DFT results

formula	case	functional	remark	result
gaseous SiEt	name: ethylsilicon	binary-encounter-Bethe (BEB) theory on Hartree-Fock orbitals with an ωB97M-V threshold	not checked against measurements	peak total electron-impact ionization cross section 9.87 Å²; electron energy at the peak of the ionization cross section 60 eV
gaseous WH2F3	name: trifluorodihydridotungsten	binary-encounter-Bethe (BEB) theory on Hartree-Fock orbitals with an ωB97M-V threshold	not checked against measurements; Hartree-Fock's electronic state may differ from DFT's	peak total electron-impact ionization cross section 7.52 Å²; electron energy at the peak of the ionization cross section 105 eV
gaseous AlMe2(OAc)	name: (acetato)dimethylaluminium	binary-encounter-Bethe (BEB) theory on Hartree-Fock orbitals with an ωB97M-V threshold	not checked against measurements	peak total electron-impact ionization cross section 15.1 Å²; electron energy at the peak of the ionization cross section 79 eV
gaseous CCl2I2	name: dichlorodiiodomethane	binary-encounter-Bethe (BEB) theory on Hartree-Fock orbitals with an ωB97M-V threshold	not checked against measurements	peak total electron-impact ionization cross section 17.6 Å²; electron energy at the peak of the ionization cross section 62 eV
gaseous MoS3	name: molybdenum trisulfide	binary-encounter-Bethe (BEB) theory on Hartree-Fock orbitals with an ωB97M-V threshold	not checked against measurements; Hartree-Fock's electronic state may differ from DFT's	peak total electron-impact ionization cross section 15.5 Å²; electron energy at the peak of the ionization cross section 62 eV
gaseous CF3OO	name: trifluoromethylperoxyl radical	binary-encounter-Bethe (BEB) theory on Hartree-Fock orbitals with an ωB97M-V threshold	-	peak total electron-impact ionization cross section 6.46 Å²
gaseous W(CO)2(PH3)	name: dicarbonyl(phosphine)tungsten	binary-encounter-Bethe (BEB) theory on Hartree-Fock orbitals with an ωB97M-V threshold	not checked against measurements; Hartree-Fock's electronic state may differ from DFT's	peak total electron-impact ionization cross section 17.5 Å²; electron energy at the peak of the ionization cross section 70 eV
gaseous GeH2(SiH3)	name: dihydrido(silyl)germanium	binary-encounter-Bethe (BEB) theory on Hartree-Fock orbitals with an ωB97M-V threshold	not checked against measurements	peak total electron-impact ionization cross section 9.08 Å²; electron energy at the peak of the ionization cross section 56 eV
gaseous BiF	name: bismuth monofluoride	binary-encounter-Bethe (BEB) theory on Hartree-Fock orbitals with an ωB97M-V threshold	not checked against measurements	peak total electron-impact ionization cross section 5.55 Å²; electron energy at the peak of the ionization cross section 64 eV
gaseous SnCl2(OMe)	name: dichloro(methoxo)tin	binary-encounter-Bethe (BEB) theory on Hartree-Fock orbitals with an ωB97M-V threshold	not checked against measurements	peak total electron-impact ionization cross section 13.5 Å²; electron energy at the peak of the ionization cross section 73 eV
gaseous SiF4	name: silicon tetrafluoride	binary-encounter-Bethe (BEB) theory on Hartree-Fock orbitals with an ωB97M-V threshold	its ionization threshold is unsure	peak total electron-impact ionization cross section 5.86 Å²
gaseous Mo(NtBu)Me2	name: (tert-butylimido)dimethylmolybdenum	binary-encounter-Bethe (BEB) theory on Hartree-Fock orbitals with an ωB97M-V threshold	not checked against measurements; Hartree-Fock's electronic state may differ from DFT's	peak total electron-impact ionization cross section 23.2 Å²; electron energy at the peak of the ionization cross section 74 eV
gaseous SnCl4(thf)	name: tetrachloro(tetrahydrofuran)tin	binary-encounter-Bethe (BEB) theory on Hartree-Fock orbitals with an ωB97M-V threshold	not checked against measurements	peak total electron-impact ionization cross section 25.8 Å²; electron energy at the peak of the ionization cross section 74 eV
gaseous ScH(NHMe)2	name: hydridobis(methylamido)scandium	binary-encounter-Bethe (BEB) theory on Hartree-Fock orbitals with an ωB97M-V threshold	not checked against measurements; Hartree-Fock's electronic state may differ from DFT's	peak total electron-impact ionization cross section 14.7 Å²; electron energy at the peak of the ionization cross section 74 eV
gaseous GeH(OMe)3	name: trimethoxygermane	binary-encounter-Bethe (BEB) theory on Hartree-Fock orbitals with an ωB97M-V threshold	not checked against measurements	peak total electron-impact ionization cross section 15.5 Å²; electron energy at the peak of the ionization cross section 85 eV
gaseous Si(vinyl)2	name: divinylsilicon	binary-encounter-Bethe (BEB) theory on Hartree-Fock orbitals with an ωB97M-V threshold	not checked against measurements	peak total electron-impact ionization cross section 13.5 Å²; electron energy at the peak of the ionization cross section 65 eV
gaseous SiH2(SMe)	name: dihydrido(methanethiolato)silicon	binary-encounter-Bethe (BEB) theory on Hartree-Fock orbitals with an ωB97M-V threshold	not checked against measurements	peak total electron-impact ionization cross section 10.8 Å²; electron energy at the peak of the ionization cross section 62 eV
gaseous InCl2(OPh)	name: dichloro(phenoxo)indium	binary-encounter-Bethe (BEB) theory on Hartree-Fock orbitals with an ωB97M-V threshold	not checked against measurements	peak total electron-impact ionization cross section 22.6 Å²; electron energy at the peak of the ionization cross section 78 eV
gaseous Ag(OH)	name: hydroxosilver	binary-encounter-Bethe (BEB) theory on Hartree-Fock orbitals with an ωB97M-V threshold	not checked against measurements; Hartree-Fock's electronic state may differ from DFT's	peak total electron-impact ionization cross section 7.42 Å²; electron energy at the peak of the ionization cross section 90 eV
gaseous TiH2Cl	name: chlorodihydridotitanium	binary-encounter-Bethe (BEB) theory on Hartree-Fock orbitals with an ωB97M-V threshold	not checked against measurements; Hartree-Fock's electronic state may differ from DFT's	peak total electron-impact ionization cross section 7.98 Å²; electron energy at the peak of the ionization cross section 66 eV
gaseous SnMe3(OSiH3)	name: trimethyl(siloxo)tin	binary-encounter-Bethe (BEB) theory on Hartree-Fock orbitals with an ωB97M-V threshold	not checked against measurements	peak total electron-impact ionization cross section 17.6 Å²; electron energy at the peak of the ionization cross section 72 eV
gaseous Mo(NtBu)(NH2)	name: amido(tert-butylimido)molybdenum	binary-encounter-Bethe (BEB) theory on Hartree-Fock orbitals with an ωB97M-V threshold	not checked against measurements; Hartree-Fock's electronic state may differ from DFT's	peak total electron-impact ionization cross section 20.1 Å²; electron energy at the peak of the ionization cross section 75 eV
gaseous ZnEt(tBu)	name: (tert-butyl)(ethyl)zinc	binary-encounter-Bethe (BEB) theory on Hartree-Fock orbitals with an ωB97M-V threshold	not checked against measurements	peak total electron-impact ionization cross section 19.4 Å²; electron energy at the peak of the ionization cross section 75 eV
gaseous Nb(NtBu)F2	name: (tert-butylimido)difluoroniobium	binary-encounter-Bethe (BEB) theory on Hartree-Fock orbitals with an ωB97M-V threshold	not checked against measurements; Hartree-Fock's electronic state may differ from DFT's	peak total electron-impact ionization cross section 17.7 Å²; electron energy at the peak of the ionization cross section 86 eV
gaseous GeMe2(SiH3)	name: dimethyl(silyl)germanium	binary-encounter-Bethe (BEB) theory on Hartree-Fock orbitals with an ωB97M-V threshold	not checked against measurements	peak total electron-impact ionization cross section 14.2 Å²; electron energy at the peak of the ionization cross section 62 eV
gaseous TeCl(NEtMe)	name: chloro(ethylmethylamido)tellurium	binary-encounter-Bethe (BEB) theory on Hartree-Fock orbitals with an ωB97M-V threshold	not checked against measurements	peak total electron-impact ionization cross section 18.0 Å²; electron energy at the peak of the ionization cross section 69 eV
gaseous AcOtBu	name: tert-butyl acetate	binary-encounter-Bethe (BEB) theory on Hartree-Fock orbitals with an ωB97M-V threshold	-	peak total electron-impact ionization cross section 17.1 Å²
gaseous Mo(CO)2(PMe3)	name: dicarbonyl(trimethylphosphine)molybdenum	binary-encounter-Bethe (BEB) theory on Hartree-Fock orbitals with an ωB97M-V threshold	not checked against measurements; Hartree-Fock's electronic state may differ from DFT's	peak total electron-impact ionization cross section 24.9 Å²; electron energy at the peak of the ionization cross section 73 eV
gaseous CoClBr	name: bromochlorocobalt	binary-encounter-Bethe (BEB) theory on Hartree-Fock orbitals with an ωB97M-V threshold	not checked against measurements; Hartree-Fock's electronic state may differ from DFT's	peak total electron-impact ionization cross section 9.75 Å²; electron energy at the peak of the ionization cross section 70 eV
gaseous i-C3F7CN	name: heptafluoroisobutyronitrile	binary-encounter-Bethe (BEB) theory on Hartree-Fock orbitals with an ωB97M-V threshold	-	peak total electron-impact ionization cross section 12.4 Å²
gaseous Ni(CO)(CNMe)	name: carbonyl(methyl isocyanide)nickel	binary-encounter-Bethe (BEB) theory on Hartree-Fock orbitals with an ωB97M-V threshold	not checked against measurements; its ionization threshold is unsure; Hartree-Fock's electronic state may differ from DFT's	peak total electron-impact ionization cross section 12.4 Å²; electron energy at the peak of the ionization cross section 97 eV
gaseous Nb(O)H	name: hydridooxoniobium	binary-encounter-Bethe (BEB) theory on Hartree-Fock orbitals with an ωB97M-V threshold	not checked against measurements; Hartree-Fock's electronic state may differ from DFT's	peak total electron-impact ionization cross section 6.95 Å²; electron energy at the peak of the ionization cross section 71 eV